Calculated properties

NaMgSb [P4/nmm], +1% uniaxial strain along [110]
functional: DFT-PBEsol
hole effective mass (harmonic mean over directions): 0.388 m0
strain energy E_s: 0.214 meV atom⁻¹
uniaxial tensile stress (negative in compression): 0.325 GPa

In₂WO₆ [I4̄2m]
functional: DFT-PBEsol
hole effective mass (harmonic mean over directions): 1.567 m0
G_VRH: 46.79 GPa
Young's modulus (Voigt–Reuss–Hill average): 127.0 GPa
elastic modulus C11: 180.5 GPa
elastic modulus C12: 141.9 GPa

NaSnF2Br [P21/m], on the lattice of NaSnF2Cl
functional: DFT (r2SCAN)
hole effective mass (harmonic mean over directions): 1.191 m0

Yb₄As₂O [I4/mmm]
functional: r²SCAN+D4
remark: 4f levels left out
hole effective mass (harmonic mean over directions): 0.448 m0
50th-percentile optical transition energy: 4.503 eV

NaBaLaBr₆ [P3], -1% biaxial strain in the (0001) plane
functional: DFT-PBEsol
remark: doubtful
hole effective mass (harmonic mean over directions): 0.802 m0

CO [Pnma], at 0.5 GPa
functional: r²SCAN+D3(BJ)
remark: doubtful
hole effective mass (harmonic mean over directions): 4.317 m0

Al₃NbO₇ [Pnma]
functional: DFT (r2SCAN)
remark: doubtful
hole effective mass (harmonic mean over directions): 4.009 m0

BaPbSeTe [R3m]
functional: DFT-PBEsol
hole effective mass (harmonic mean over directions): 0.429 m0

Sr2Ta2O7 [C2/m]
functional: DFT (r2SCAN)
remark: doubtful
hole effective mass (harmonic mean over directions): 1.721 m0

brookite TiO₂, -0.75% uniaxial strain along [100]
functional: DFT-PBEsol
hole effective mass (harmonic mean over directions): 1.432 m0
strain energy E_s: 0.364 meV atom⁻¹
uniaxial tensile stress (negative in compression): -1.371 GPa
measured: unstrained TiO2 (anatase, I41/amd): hole mass = 0.8 m_e

Y₃Ta₂N₅O₂ [I4/mmm]
functional: DFT-PBEsol
hole effective mass (harmonic mean over directions): 0.161 m0

PbZnTe₂ [R3m]
functional: optB88-vdW
hole effective mass (harmonic mean over directions): 0.419 m0

BiTlF6 [Fm-3m], -2.4% uniaxial strain along [001]
functional: HLE17
hole effective mass (harmonic mean over directions): 0.869 m0

B3 BeTe, +1.6% biaxial strain in the (111) plane
functional: DFT (LDA)
hole effective mass (harmonic mean over directions): 0.291 m0

CAuClSe [Cmcm], -1% biaxial strain in the (010) plane
functional: r²SCAN+rVV10
hole effective mass (harmonic mean over directions): 1.197 m0

C₂₂H₁₈N₄O₆S₂ [P2₁/c]
functional: DFT (LDA)
hole effective mass (harmonic mean over directions): 4.808 m0

Mg₄SiGe₃P₂As₆ [P1], -1.5% uniaxial strain along [001]
functional: DFT-PBEsol
hole effective mass (harmonic mean over directions): 0.207 m0
strain energy E_s: 1.094 meV atom⁻¹
uniaxial tensile stress (negative in compression): -0.984 GPa

Rb₃SbF₆ [R3]
functional: hybrid DFT (HSE06)
remark: doubtful
hole effective mass (harmonic mean over directions): 6.877 m0

LaTaO4 [Pbca], +2.4% biaxial strain in the (001) plane
functional: r²SCAN+SOC
hole effective mass (harmonic mean over directions): 0.937 m0
strain energy E_s: 14.25 meV atom⁻¹
mean in-plane stress σ_∥ (positive = tensile): 6.532 GPa

CSe [Pnma]
functional: HSE06+D3
remark: doubtful
hole effective mass (harmonic mean over directions): 5.598 m0

CuAl₂AsSe₂ [I4̄m2]
functional: DFT-PBEsol
hole effective mass (harmonic mean over directions): 0.306 m0

C10H8 [P21/c], at 1.5 GPa
functional: TASK
hole effective mass (harmonic mean over directions): 2.469 m0

La2CF2 [R-3m]
functional: rev-vdW-DF2
remark: doubtful: two programs disagree under rev-vdW-DF2
hole effective mass (harmonic mean over directions): 1.795 m0

Sr₂Al₃GaSe₈ [Pm]
functional: vdW-DF-C09
hole effective mass (harmonic mean over directions): 0.687 m0